DFT results

crystal & space group & case & functional & work function Φ [eV] \\
\hline
In1 Sn2 & - & (001)-oriented film, t ≈ 7 Å, outermost Sn atoms replaced with Pb & PBEsol & 3.6 \\
Ag1 Hf1 Sc1(110) & Pnma & 8.5 Å thick & PBEsol & 3.5 \\